Simulation summary

Formula & Symmetry & System & Method & Result \\
\hline
Ba$_3$Pb$_2$Bi$_2$O$_{12}$ (barium lead bismuth oxide) & P4/mmm & - & DFT-r2SCAN & energy of formation -1.6 eV per atom \\
Cs$_2$LiV$_3$F$_{12}$ (cesium lithium vanadium fluoride) & R$\bar{3}$m & - & r2SCAN+U & calculated band gap 1.7 eV \\
Rb$_2$FeO$_3$ (rubidium iron oxide) & C2/c & transition: Néel & r2SCAN+U fit to orders & Curie-Weiss temperature by the fit to orders -247 K; magnon bandwidth by the fit to orders 33 meV; magnon speed by the fit to orders 13.3 km/s \\
Li$_3$Zn$_2$PN$_4$ & I$\bar{4}$2m & - & DFT-HSE06 & calculated band gap 4.0 eV \\
CsCuZn2Se3 & P42/mmc & - & r2SCAN+rVV10 & energy of formation -0.8 eV per atom \\
Cu3CoGe4O12 & Im-3 & - & DFT-r2SCAN & energy of formation -1.3 eV per atom \\
Ac$_2$InSe$_4$I & Pbam & - & DFT-r2SCAN & energy of formation -1.7 eV per atom \\
Ir-Zn compound Ir$_3$Zn & Pm$\bar{3}$m & - & DFT-PBE & bulk modulus 268 GPa \\
H$_4$POCl & Cm & - & r2SCAN+D4 & density 1.49 g/cm³; energy above competing phases 130 meV/atom \\
TlBa$_2$LaCu$_2$O$_7$ & Pmm2 & - & DFT-r2SCAN & energy of formation -2.0 eV per atom \\
AgF$_3$ (silver fluoride) & R$\bar{3}$c & - & DFT-r2SCAN & energy of formation -1.2 eV per atom \\
Fe$_3$(PO$_4$)$_2$Cl$_3$ & P$\bar{1}$ & - & r2SCAN+U & mean voltage with Li down to 1.5 V 2.71 V; capacity for Li down to 1.5 V 520 mAh/g; change of volume with Li down to 1.5 V -16 %; share of the capacity that fully reducing Fe could supply 100 % \\